Compound	Case	Method	Remark	Result
gaseous TaCl5(thf)⁺	doublet, cation of: pentachloro(tetrahydrofuran)tantalum	ωB97X-D3(BJ)	-	highest Hirshfeld spin population on one Cl atom 0.49; Hirshfeld spin population on the tetrahydrofuran ligand 0.00
gaseous TaCl4(dmae)⁻	doublet, anion of: tetrachloro(2-dimethylaminoethoxo)tantalum	ωB97X-D3(BJ)	-	highest Hirshfeld spin population on one Cl atom 0.06; Hirshfeld spin population on the 2-dimethylaminoethoxo ligand 0.03
gaseous BCl2(OH)⁻	doublet, anion of: dichloro(hydroxy)borane	ωB97X-D3(BJ)	the ion is at best metastable	highest Hirshfeld spin population on one Cl atom 0.12; Hirshfeld spin population on the hydroxo ligand 0.11
gaseous GaCl2Br⁺	doublet, cation of: bromodichlorogallium	ωB97X-D3(BJ)	-	highest Hirshfeld spin population on one Cl atom 0.31; Hirshfeld spin population on the Br atom 0.68
gaseous LaCl2Br⁺	doublet, cation of: bromodichlorolanthanum	ωB97X-D3(BJ)	-	highest Hirshfeld spin population on one Cl atom 0.38; Hirshfeld spin population on the Br atom 0.61
gaseous WCl3(NH2)⁺	doublet, cation of: amidotrichlorotungsten	ωB97X-D3(BJ)	-	highest Hirshfeld spin population on one Cl atom 0.10; Hirshfeld spin population on the amido ligand 0.04
gaseous SiCl3(NiPr2)⁻	doublet, anion of: trichloro(diisopropylamino)silane	ωB97X-D3(BJ)	-	highest Hirshfeld spin population on one Cl atom 0.20; Hirshfeld spin population on the diisopropylamido ligand 0.07
gaseous ZrCl3(NCO)⁺	doublet, cation of: trichloro(isocyanato)zirconium	ωB97X-D3(BJ)	-	highest Hirshfeld spin population on one Cl atom 0.04; Hirshfeld spin population on the isocyanato ligand 0.94
gaseous MoCl4(NH2)	name: amidotetrachloromolybdenum	ωB97X-D3(BJ)	-	highest Hirshfeld spin population on one Cl atom 0.08; Hirshfeld spin population on the amido ligand 0.02
gaseous BCl2(NEt2)⁻	doublet, anion of: dichloro(diethylamino)borane	ωB97X-D3(BJ)	the ion is at best metastable	highest Hirshfeld spin population on one Cl atom 0.11; Hirshfeld spin population on the diethylamido ligand 0.18
gaseous AlCl2(NSi2H6)⁻	doublet, anion of: dichloro(disilylamido)aluminium	ωB97X-D3(BJ)	-	highest Hirshfeld spin population on one Cl atom 0.08; Hirshfeld spin population on the disilylamido ligand 0.11
gaseous HfCl4(py)⁺	doublet, cation of: tetrachloro(pyridine)hafnium	ωB97X-D3(BJ)	-	highest Hirshfeld spin population on one Cl atom 0.52; Hirshfeld spin population on the pyridine ligand 0.00
gaseous InCl2(dmp)⁻	doublet, anion of: dichloro(3-dimethylaminopropyl)indium	ωB97X-D3(BJ)	-	highest Hirshfeld spin population on one Cl atom 0.09; Hirshfeld spin population on the 3-dimethylaminopropyl ligand 0.21
gaseous SnCl2(OEt)	name: dichloro(ethoxo)tin	ωB97X-D3(BJ)	-	highest Hirshfeld spin population on one Cl atom 0.14; Hirshfeld spin population on the ethoxo ligand 0.17
gaseous ScCl2I⁺	doublet, cation of: dichloroiodoscandium	ωB97X-D3(BJ)	-	highest Hirshfeld spin population on one Cl atom 0.17; Hirshfeld spin population on the I atom 0.82
gaseous TaCl4(O2CH)⁻	doublet, anion of: tetrachloro(formato)tantalum	ωB97X-D3(BJ)	-	highest Hirshfeld spin population on one Cl atom 0.06; Hirshfeld spin population on the formato ligand 0.06